Compound & Space group & Theory & Result \\
\hline
Rb$_{3}$CaNp$_{2}$O$_{9}$ & No. 156 & r²SCAN+U & net spin moment 0.1 Bohr magnetons per atom \\
K2AgSb & Cmcm & r²SCAN+rVV10 shifted to the HSE06 gap & calculated excess of the optical onset over the energy gap 0.46 eV; energy at which direct absorption first reaches 10 per micrometre 2.36 eV; linear absorption coefficient (direct transitions, 589 nm) 0.52 per μm; theoretical maximum power conversion efficiency of a 0.5 μm thick solar cell from direct absorption 15.7 % \\
K$_{3}$InF$_{4}$ & No. 31 & r²SCAN & m$_{e}$* along b 0.53 mₑ; electron effective mass along c 1.9 mₑ; m$_{e}$* along a 4.6 mₑ \\
Ba2Ag5Ga4 & Fmmm & r²SCAN & DOS at the Fermi level 0.53 per eV per atom \\
SrZnNpO$_{5}$ & No. 15 & r²SCAN+U & Zn–O nearest-neighbor distance 1.94 Å; Np–O nearest-neighbor distance 2.00 Å; Sr–O nearest-neighbor distance 2.46 Å \\
La2MgSi2 & P4/mbm & r²SCAN & mean La Bader volume 24.8 Å^3; mean Mg Bader volume 15.4 Å^3; mean Si Bader volume 31.3 Å^3 \\
LaPtGe2 & Immm & r²SCAN & nearest-neighbour Ge–Ge distance 2.46 Å; Pt–Ge nearest-neighbor distance 2.52 Å; La–Ge nearest-neighbor distance 3.09 Å \\
HfF$_{4}$ (hafnium(IV) fluoride) & No. 141 & r²SCAN & number of electrons in occupied 5d states per Hf atom 1.4; centroid of the occupied Hf 5d PDOS (E$_{VBM}$ = 0) -3.16 eV; number of electrons in occupied 2p states per F atom 5.5; centroid of the occupied F 2p PDOS (E$_{VBM}$ = 0) -1.91 eV \\
LaPuO2I2 & P4mm & r²SCAN+rVV10 shifted to the HSE06 gap & n(0) 2.06; ion-clamped dielectric constant 4.23; n(589 nm) 2.11; long-wavelength birefringence 0.091; refractive-index anisotropy at 589 nm 0.113; Abbe value 22 \\
La4Hf3O12 & P-1 & r²SCAN & VB1–VB2 splitting 0.02 eV \\
BaNi$_{2}$In & No. 194 & r²SCAN & mean Bader effective charge Q$_{B}$ of Ba 1.17 e; mean Bader effective charge Q$_{B}$ of Ni -0.52 e; mean Bader effective charge Q$_{B}$ of In -0.13 e \\
NbCuGa & No. 139 & r²SCAN & partial DOS of Nb 4d states at E$_{F}$ per eV and Nb atom 0.84; partial DOS of Cu 3d states at E$_{F}$ per eV and Cu atom 0.11; partial DOS of Ga 4s states at E$_{F}$ per eV and Ga atom 0.022; partial DOS of Ga 4p states at E$_{F}$ per eV and Ga atom 0.16 \\